- Rh$_2$In$_2$Sn in P$\bar{3}$m1, (0001)-plane biaxial strain: -1.5%: DFT-PBEsol lowest optical phonon at the zone centre (negative if imaginary) 118.3 cm⁻¹
- RuCu$_4$Al$_5$ in P4/mmm: MACE-MPA-0 (machine-learned potential) lowest optical phonon at the zone centre (negative if imaginary) 70.29 cm⁻¹